Computed values

Ca2I3Cl in C2/m
functional: r2SCAN+rVV10
valence-band hole effective mass at an angle of 8° to a: 1.4 m0
effective mass of holes in the b direction: 2.0 m0
mh at 8° to the (001) plane normal: 7.4 m0

AlAg₂Mg in Fm3̄m
functional: r2SCAN
reflectivity (450 nm): 70 %
reflectivity (550 nm): 63 %
reflectivity (633 nm): 57 %
reflectivity (650 nm): 55 %

CsRb3Mg2Sn2 in Pm
functional: r2SCAN
electron mass parallel to the b-axis: 0.22 m0
me* at 9° from [101̄]: 0.34 m0
me* at 7° from [101]: 0.58 m0

Sn₂Ir₃Mg₂ in R3̄m, 193Ir Mössbauer effect
functional: r2SCAN
average isomer shift relative to Ir metal: -0.57 mm/s